Computed values

| compound | space group | functional | remark | result | experiment |
|---|---|---|---|---|---|
| AgO6Pt3 | Cmmm, #65 | r2SCAN | the magnetic order is undecided | largest atomic moment 0.23 μB; magnetisation 0.06 T; size of the spin polarisation at Fermi level 38 %; lead of parallel spins over the best other order -1 meV per magnetic atom | - |
| Fe3Na6O16P4 | P-1, #2 | r2SCAN+U | the magnetic order is undecided | largest atomic moment 3.50 μB; magnetisation 0.14 T; lead of parallel spins over the best other order -2.7 meV per magnetic atom | - |
| Cd2MnNiO4 | P2/c, #13 | r2SCAN+U | - | largest atomic moment 4.25 μB; magnetisation 0.00 T; lead of parallel spins over the best other order -12 meV per magnetic atom | - |
| CsIr2O12RbTa2 | Imm2, #44 | r2SCAN | - | largest atomic moment 1.01 μB; magnetisation 0.00 T; lead of parallel spins over the best other order -14 meV per magnetic atom | - |
| η-phase OV3Zr3 | - | r2SCAN | - | largest atomic moment 0.95 μB; magnetisation 0.10 T; size of the spin polarisation at Fermi level 28 % | - |
| MnNi2S3 | P63/mmc, #194 | r2SCAN | - | largest atomic moment 4.18 μB; magnetisation 0.00 T; lead of parallel spins over the best other order -279 meV per magnetic atom | - |
| BiPa | R-3m, #166 | r2SCAN | - | largest atomic moment 1.36 μB; magnetisation 0.00 T; size of the spin polarisation at Fermi level 0.00 %; lead of parallel spins over the best other order -63 meV per magnetic atom | - |
| Ru3ScY4 | P4/mmm, #123 | r2SCAN | the magnetic order is undecided | largest atomic moment 0.72 μB; magnetisation 0.00 T; size of the spin polarisation at Fermi level 0.00 %; lead of parallel spins over the best other order -2 meV per magnetic atom | - |
| Sr3LaAgMn2O9 | P3 | r2SCAN+U | the magnetic order is undecided | largest atomic moment 2.60 μB; magnetisation 0.00 T; lead of parallel spins over the best other order -3 meV per magnetic atom | - |
| manganese telluride | Pm-3m, #221 | r2SCAN | - | largest atomic moment 4.40 μB; magnetisation 0.00 T; size of the spin polarisation at Fermi level 0.00 %; lead of parallel spins over the best other order -141 meV per magnetic atom | MnTe (NiAs type, P63/mmc): ordered moment = 5 μB (for Mn) |
| Cu6O8Sn | Fm-3m, #225 | r2SCAN+U | - | largest atomic moment 0.62 μB; magnetisation 0.00 T; lead of parallel spins over the best other order -48 meV per magnetic atom | - |
| SrMn3O4 | P2/m | HSE06 | - | largest atomic moment 4.30 μB; magnetisation 0.59 T; lead of parallel spins over the best other order -38 meV per magnetic atom | - |
| Pb3NiNb3SbO13 | Cc | r2SCAN | - | largest atomic moment 1.64 μB; magnetisation 0.00 T; lead of parallel spins over the best other order -2.2 meV per magnetic atom | - |
| CuEuIn4 | Cmcm, #63 | r2SCAN | - | largest atomic moment 6.86 μB; magnetisation 0.00 T; size of the spin polarisation at Fermi level 0.00 %; lead of parallel spins over the best other order -7 meV per magnetic atom | - |
| Ga2GeMn | P42/mnm, #136 | r2SCAN | - | largest atomic moment 1.21 μB; magnetisation 0.00 T; lead of parallel spins over the best other order -18 meV per magnetic atom | - |
| Co2RhS4 | Imma, #74 | r2SCAN | - | largest atomic moment 2.07 μB; magnetisation 0.00 T; lead of parallel spins over the best other order -107 meV per magnetic atom | - |
| Ni2CrVO6 | R3 | r2SCAN+U | - | largest atomic moment 2.30 μB; magnetisation 0.12 T; lead of parallel spins over the best other order -55 meV per magnetic atom | - |
| calcium diazenide | I4/mmm, #139 | r2SCAN | - | largest atomic moment 0.25 μB; magnetisation 0.00 T; size of the spin polarisation at Fermi level 0.00 %; lead of parallel spins over the best other order -43 meV per magnetic atom | - |
| Cr3Mg16S19 | R3, #146 | r2SCAN | the magnetic order is undecided | largest atomic moment 3.53 μB; magnetisation 0.21 T; lead of parallel spins over the best other order 0.0 meV per magnetic atom | - |
| InMn3O6 | Ia-3, #206 | r2SCAN | - | largest atomic moment 3.26 μB; magnetisation 0.00 T; lead of parallel spins over the best other order -27 meV per magnetic atom | - |
| Mn2N4WZn | Pmn21, #31 | HSE06 | - | largest atomic moment 3.98 μB; magnetisation 0.00 T; lead of parallel spins over the best other order -127 meV per magnetic atom | - |
| Gd8Mo5O48W7 | P1, #1 | r2SCAN | the magnetic order is undecided | largest atomic moment 6.86 μB; magnetisation 0.00 T; lead of parallel spins over the best other order 0.0 meV per magnetic atom | - |
| NiTe3Ti | R-3, #148 | r2SCAN | - | largest atomic moment 0.98 μB; magnetisation 0.01 T; size of the spin polarisation at Fermi level 55 % | - |
| Co2Sb2TiV | I-42d, #122 | r2SCAN | - | largest atomic moment 1.51 μB; magnetisation 0.12 T; size of the spin polarisation at Fermi level 100 %; lead of parallel spins over the best other order 48 meV per magnetic atom | - |